DFT results

Calculations on BaAu$_{10}$Al$_2$ in No. 69 with DFT (r2SCAN) yield a principal component of the electric field gradient at the barium site of 3.62 ×10²¹ V/m², a η$_Q$(Ba) of 0.40, a Ba quadrupolar coupling constant C$_Q$ (absolute value) of 20.6 MHz, a max. NQR freq. (Ba) of 10.6 MHz, a principal component of the electric field gradient at the aluminum site of -0.42 ×10²¹ V/m² and a η$_Q$(Al) of 0.45.
With r2SCAN+rVV10, we obtain for Fr3BAs2 in C2/c a principal component of the electric field gradient at the boron site of -2.59 ×10²¹ V/m², a η$_Q$(B) of 0.01, a B quadrupolar coupling constant C$_Q$ (absolute value) of 2.55 MHz, a max. NQR freq. (B) of 1.27 MHz, a principal component of the electric field gradient at the arsenic site of -3.05 ×10²¹ V/m² and a η$_Q$(As) of 0.53.
With DFT (r2SCAN), we obtain for Ti4CoZn in P4/mmm a principal component of the electric field gradient at the cobalt site of -1.46 ×10²¹ V/m², a η$_Q$(Co) of 0.00, a Co quadrupolar coupling constant C$_Q$ (absolute value) of 14.8 MHz, a max. NQR freq. (Co) of 3.17 MHz, a principal component of the electric field gradient at the zinc site of -1.90 ×10²¹ V/m² and a η$_Q$(Zn) of 0.00.
Calculations on SrCaLaBiO$_6$ in No. 7 with DFT (r2SCAN) yield a principal component of the electric field gradient at the strontium site of -5.97 ×10²¹ V/m², a η$_Q$(Sr) of 0.22, a Sr quadrupolar coupling constant C$_Q$ (absolute value) of 44.0 MHz, a max. NQR freq. (Sr) of 7.31 MHz, a principal component of the electric field gradient at the calcium site of -0.79 ×10²¹ V/m² and a η$_Q$(Ca) of 0.77.
Calculations on C$_{15}$H$_{12}$N$_4$O$_4$S in No. 2 with r2SCAN+rVV10 yield a principal component of the electric field gradient at the sulfur site of 17.3 ×10²¹ V/m², a η$_Q$(S) of 0.75, a S quadrupolar coupling constant C$_Q$ (absolute value) of 29.1 MHz and a max. NQR freq. (S) of 15.8 MHz.
With DFT (r2SCAN), we obtain for HfZrAg$_6$ in No. 25 a principal component of the electric field gradient at the hafnium site of 7.95 ×10²¹ V/m², a η$_Q$(Hf) of 0.73, a Hf quadrupolar coupling constant C$_Q$ (absolute value) of 648 MHz, a max. NQR freq. (Hf) of 131 MHz, a principal component of the electric field gradient at the zirconium site of 3.69 ×10²¹ V/m² and a η$_Q$(Zr) of 0.69.
With DFT (r2SCAN), we obtain for Zr3TiN4 in R-3m a principal component of the electric field gradient at the titanium site of 0.20 ×10²¹ V/m², a η$_Q$(Ti) of 0.00, a Ti quadrupolar coupling constant C$_Q$ (absolute value) of 1.19 MHz and a max. NQR freq. (Ti) of 0.255 MHz.
With DFT (r2SCAN), we obtain for Ba$_6$Ag$_5$Ga in No. 71 a principal component of the electric field gradient at the gallium site of 0.95 ×10²¹ V/m², a η$_Q$(Ga) of 0.45, a Ga quadrupolar coupling constant C$_Q$ (absolute value) of 3.92 MHz and a max. NQR freq. (Ga) of 2.02 MHz.
Calculations on CaYAuIn in No. 99 with DFT (r2SCAN) yield a principal component of the electric field gradient at the calcium site of -0.36 ×10²¹ V/m², a η$_Q$(Ca) of 0.00, a Ca quadrupolar coupling constant C$_Q$ (absolute value) of 0.356 MHz, a max. NQR freq. (Ca) of 0.076 MHz, a principal component of the electric field gradient at the yttrium site of 1.20 ×10²¹ V/m² and a η$_Q$(Y) of 0.00.
With DFT (r2SCAN), we obtain for Y6Pt2Se3S in C2/m a principal component of the electric field gradient at the sulfur site of 1.98 ×10²¹ V/m², a η$_Q$(S) of 0.01, a S quadrupolar coupling constant C$_Q$ (absolute value) of 3.32 MHz and a max. NQR freq. (S) of 1.66 MHz.
Calculations on Cs2Pt(IO3)6 in R-3 with DFT (r2SCAN) yield a principal component of the electric field gradient at the cesium site of 5.14 ×10²¹ V/m², a η$_Q$(Cs) of 0.00, a Cs quadrupolar coupling constant C$_Q$ (absolute value) of 0.426 MHz, a max. NQR freq. (Cs) of 0.091 MHz, a principal component of the electric field gradient at the iodine site of -53.8 ×10²¹ V/m² and a η$_Q$(I) of 0.32.
Calculations on VCo$_6$Ga in No. 123 with DFT (r2SCAN) yield a principal component of the electric field gradient at the vanadium site of 0.22 ×10²¹ V/m², a η$_Q$(V) of 0.00, a V quadrupolar coupling constant C$_Q$ (absolute value) of 0.282 MHz, a max. NQR freq. (V) of 0.060 MHz, a principal component of the electric field gradient at the gallium site of 0.47 ×10²¹ V/m² and a η$_Q$(Ga) of 0.00.